DFT results

| Formula | Space group | Theory | zz component of the Cs electric-field-gradient tensor in its principal axis system [×10²¹ V/m²] | Cesium electric field gradient (EFG) asymmetry parameter | Magnitude of the Cs quadrupole coupling constant [MHz] | Highest nuclear quadrupole resonance frequency of cesium [MHz] | zz component of the Ce electric-field-gradient tensor in its principal axis system [×10²¹ V/m²] | Cerium electric field gradient (EFG) asymmetry parameter |
|---|---|---|---|---|---|---|---|---|
| Ac3CeCs3Te8 | R-3m | r2SCAN+rVV10 | -6.94 | 0.19 | 0.575 | 0.123 | 3.04 | 0.00 |